DFT results

Within HSE06 (partly with r2SCAN force constants) + T-matrix, As substituting for Al in cubic aluminium phosphide (electrically neutral) (remark: not checked against measurements; from a small supercell, whose images affect the defect strongly) is found to have a lowest-lying phonon scattering resonance frequency, phase-shift derived, sharp or broad of 2.5 THz.

Within HSE06 (partly with r2SCAN force constants) + T-matrix, the B vacancy in cubic boron arsenide (F-43m) (in the q = -3 charge state) (remark: not checked against measurements; from a small supercell, whose images affect the defect strongly; a lower structure may have been missed; this charge state may not be the stable one) is found to have a lowest-lying phonon scattering resonance frequency, phase-shift derived, sharp or broad of 5.1 THz.

Within HSE06 (partly with r2SCAN force constants) + T-matrix, interstitial F in zinc-blende AlAs (F-43m) (charge -1) (remark: not checked against measurements; the defect's scattering is probably a little low; a charged defect's resonance can depend on the cell's size) is found to have a lowest-lying phonon scattering resonance frequency, phase-shift derived, sharp or broad of 2.3 THz.

Pt substituting for C in 3C-silicon carbide (electrically neutral) was studied in PBEsol (partly with r2SCAN force constants) + T-matrix (remark: not checked against measurements; from a small supercell, whose images affect the defect strongly), where its lowest-lying phonon scattering resonance frequency, phase-shift derived, sharp or broad equals 2.7 THz.

Si substituting for Ga in wurtzite gallium(III) nitride (in the q = +1 charge state) was studied in PBEsol (partly with r2SCAN force constants) + T-matrix (remark: not checked against measurements; the defect's scattering is probably a little low; a charged defect's resonance can depend on the cell's size), where its lowest-lying phonon scattering resonance frequency, phase-shift derived, sharp or broad equals 7.2 THz.

A substitutional Ta dopant in diamond cubic silicon (charge state -1, 2 unpaired electrons) was studied in HSE06 (partly with r2SCAN force constants) + T-matrix (remark: not checked against measurements; leaves out scattering by the defect's spin or reorientation; from a small supercell, whose images affect the defect strongly), where its lowest-lying phonon scattering resonance frequency, phase-shift derived, sharp or broad equals 2.0 THz.

Within r2SCAN + T-matrix, Mg at an interstitial site in zincblende gallium(III) arsenide (in the q = +2 charge state) (remark: not checked against measurements; the defect's scattering is probably a little low; a charged defect's resonance can depend on the cell's size) is found to have a lowest-lying phonon scattering resonance frequency, phase-shift derived, sharp or broad of 3.5 THz.

H at an interstitial site in sapphire (aluminum oxide) (in the q = +1 charge state) was studied in PBEsol (partly with r2SCAN force constants) + T-matrix (remark: not checked against measurements; the defect's scattering is probably a little low; a charged defect's resonance can depend on the cell's size), where its lowest-lying phonon scattering resonance frequency, phase-shift derived, sharp or broad equals 8.7 THz.

Sb substituting for Zn in rhombohedral ZnInGaO4 (indium gallium zinc oxide) (R3m) (ordered cell, defect charge +2, 1 unpaired spin) was studied in PBEsol (partly with r2SCAN force constants) + T-matrix (remark: not checked against measurements; the defect's scattering is probably a little low; a charged defect's resonance can depend on the cell's size; leaves out scattering by the defect's spin or reorientation; the real, disordered material conducts heat much less well), where its lowest-lying phonon scattering resonance frequency, phase-shift derived, sharp or broad equals 2.1 THz.

Within r2SCAN + T-matrix, B at an interstitial site in zincblende indium(III) arsenide (F-43m) (in the q = +1 charge state) (remark: not checked against measurements; the defect's scattering is probably a little low; a charged defect's resonance can depend on the cell's size; the host's gap nearly or wholly closes in this functional) is found to have a lowest-lying phonon scattering resonance frequency, phase-shift derived, sharp or broad of 1.1 THz.

Within HSE06 (partly with r2SCAN force constants) + T-matrix, Ce on Zn's site in wurtzite ZnO (P63mc) (charge +2) (remark: not checked against measurements; the defect's scattering is probably a little low; a charged defect's resonance can depend on the cell's size) is found to have a lowest-lying phonon scattering resonance frequency, phase-shift derived, sharp or broad of 1.4 THz.

P substituting for N in wurtzite aluminum nitride (P63mc) (electrically neutral) was studied in PBEsol (partly with r2SCAN force constants) + T-matrix (remark: not checked against measurements), where its lowest-lying phonon scattering resonance frequency, phase-shift derived, sharp or broad equals 5.0 THz.

Within r2SCAN + T-matrix, Pd substituting for Ga in β-gallium(III) oxide (octahedrally coordinated Ga site, q = +1) (remark: not checked against measurements; the defect's scattering is probably a little low; a charged defect's resonance can depend on the cell's size) is found to have a lowest-lying phonon scattering resonance frequency, phase-shift derived, sharp or broad of 5.9 THz.

Er on C's site in C (Fd-3m) (charge -1) was studied in r2SCAN + T-matrix (remark: not checked against measurements), where its lowest-lying phonon scattering resonance frequency, phase-shift derived, sharp or broad equals 3.0 THz.

Within PBEsol (partly with r2SCAN force constants) + T-matrix, the Sb vacancy in gallium antimonide-I (in the q = +1 charge state) (remark: not checked against measurements; the defect's scattering is probably a little low; a charged defect's resonance can depend on the cell's size; from a small supercell, whose images affect the defect strongly; the host's gap nearly or wholly closes in this functional; a lower structure may have been missed; this charge state may not be the stable one) is found to have a lowest-lying phonon scattering resonance frequency, phase-shift derived, sharp or broad of 1.1 THz.

Within HSE06 (partly with r2SCAN force constants) + T-matrix, interstitial As in MgO (Fm-3m) (charge +3) (remark: not checked against measurements; the defect's scattering is probably a little low; a charged defect's resonance can depend on the cell's size) is found to have a lowest-lying phonon scattering resonance frequency, phase-shift derived, sharp or broad of 4.3 THz.

As substituting for Sb in B3 aluminum antimonide (electrically neutral) was studied in PBEsol (partly with r2SCAN force constants) + T-matrix (remark: not checked against measurements), where its lowest-lying phonon scattering resonance frequency, phase-shift derived, sharp or broad equals 2.8 THz.

Li substituting for Si in beta-silicon nitride (in the q = -3 charge state) was studied in r2SCAN + T-matrix (remark: not checked against measurements; the defect's scattering is probably a little low; a charged defect's resonance can depend on the cell's size; this method makes the pure crystal's conductivity far too high), where its lowest-lying phonon scattering resonance frequency, phase-shift derived, sharp or broad equals 6.9 THz.

Within r2SCAN + T-matrix, the P vacancy in cubic indium(III) phosphide (F-43m) (in the q = +3 charge state) (remark: not checked against measurements; the defect's scattering is probably a little low; a charged defect's resonance can depend on the cell's size; a lower structure may have been missed; this charge state may not be the stable one) is found to have a lowest-lying phonon scattering resonance frequency, phase-shift derived, sharp or broad of 1.7 THz.